Computed values

amorphous 3:2:1 indium-gallium-zinc oxide, O atom (neighbours Ga at 1.82 Å (which has 4 O), In at 2.13 Å (6 O), In at 2.19 Å (6 O); 3.36 Å from the defect) at an O vacancy (charge +2; the missing O was bonded to 1 In and 2 Ga; nearest metals In at 2.3 Å, Ga at 2.3 Å, Ga at 2.4 Å, In at 2.9 Å and In at 3.4 Å) by r²SCAN (remark: not checked against measurements; a learned potential made the glass; includes a lasting rearrangement of the glass; without the cell's charged background, about 0.2 eV higher per unit of positive charge; with the core hole its sign may differ) -> O 1s binding energy shift without final-state effects, relative to the O average in the defect-free film -0.12 eV, defect-induced initial-state shift in the O 1s binding energy of the same atom -0.86 eV
amorphous gallium-zinc oxide (5:1 Ga:Zn), O atom (bonded to 2 Ga and 1 Zn; 3.78 Å from the defect) at interstitial H (charge -1; as a hydroxyl; nearest metals Ga at 2.5 Å, Ga at 2.5 Å, Ga at 2.5 Å, Zn at 2.6 Å and Ga at 3.2 Å) by r²SCAN (remark: not checked against measurements; a learned potential made the glass; metals trap two of the electrons; without the cell's charged background, about 0.2 eV higher per unit of positive charge; with the core hole its sign may differ) -> O 1s binding energy shift without final-state effects, relative to the O average in the defect-free film -0.38 eV, defect-induced initial-state shift in the O 1s binding energy of the same atom -0.08 eV
amorphous indium-zinc oxide (1:3 In:Zn), O atom (bonded to 2 In and 2 Zn; 3.66 Å from the defect) at an O vacancy holding one H (charge +1; as H on metal; the missing O was bonded to 1 In and 3 Zn; nearest metals Zn at 1.7 Å, Zn at 2.2 Å, In at 2.2 Å, Zn at 2.5 Å and Zn at 3.2 Å) by r²SCAN (remark: not checked against measurements; a learned potential made the glass; without the cell's charged background, about 0.2 eV higher per unit of positive charge; with the core hole its sign may differ) -> O 1s binding energy shift without final-state effects, relative to the O average in the defect-free film 0.45 eV, defect-induced initial-state shift in the O 1s binding energy of the same atom 0.14 eV
a-In₂O₃, O atom (bonded to 4 In; 3.73 Å from the defect) at an O vacancy holding one H (charge -1; as H on metal; the missing O was bonded to 3 In; nearest metals In at 1.7 Å, In at 1.9 Å, In at 2.2 Å, In at 3.3 Å and In at 3.7 Å) by r²SCAN (remark: not checked against measurements; a learned potential made the glass; the structure isn't a minimum in HSE06; it may ionize in a larger cell; metals trap two of the electrons, and in HSE06 such forms are almost never as stable as charge +1; without the cell's charged background, about 0.2 eV higher per unit of positive charge; with the core hole its sign may differ) -> O 1s binding energy shift without final-state effects, relative to the O average in the defect-free film 0.01 eV, defect-induced initial-state shift in the O 1s binding energy of the same atom -0.12 eV